transition-state theory on rev-vdW-DF2//r2SCAN+rVV10 predicts that the etch step Cl(g) → Cl (on the site's own Si), with the surface's Si-Si and Si-Si (the named bond) parted (the first reaction of Cl• near the Si-Si back bond of (*Si)2SiCl2; once the site has reacted with 1 Cl2) on Si(111) covered by 1 ML Cl (one per top Si atom) (simulation cell with a 1.15 nm² cross-section parallel to the surface) (remark: r2SCAN+rVV10 missed its lab check on barriers; an adsorbed atom starts beneath the surface; another bond may react more easily; includes the strain of a crowded layer; semilocal DFT tends to lower or remove radicals' barriers) has a log10 of the rate constant (s⁻¹) from the adsorbed state at 25 °C of 9.3, a log10 of the rate constant (s⁻¹) from the adsorbed state at 250 °C of 10.5 and a log10 of the rate constant (s⁻¹) from the adsorbed state at 600 °C of 11.2.